We ran DFT-PBE on Al3GaN6Sc2 (space group C2/m, No. 12) (remark: doubtful) and found that its electron band mass is 0.49 m_0.

When an atomically thin sheet of MoSe4W (space group Pmma, No. 51) (2-layer slab) is calculated with r2SCAN+D3(BJ) (remark: doubtful), the electron band mass is 0.68 m_0.

We ran DFT (LDA) on an atomically thin sheet of MnP2S6Sn (space group C2, No. 5) (2-layer slab) and found that its electron band mass is 2.32 m_0.

When an atomically thin sheet of GeSSe3Sn (space group Cm, No. 8) (1L) is calculated with PBE+D3(BJ), the electron band mass is 0.37 m_0.

We ran DFT (LDA) on α-MgO4S and found that its electron band mass is 0.51 m_0.

We ran PBE+D3 on Mg3N6Si2Sn (space group P31m, No. 157) and found that its electron band mass is 0.21 m_0.

When Sn3Si2GeO12 (space group P1) is calculated with DFT-PBE, the electron band mass is 0.49 m_0.

We ran DFT-PBEsol on Cd2MgTe3 (space group Cm, No. 8) (remark: doubtful: it relaxed to a cell whose proportions differ from the given one's by over 8%) and found that its electron band mass is 0.10 m_0.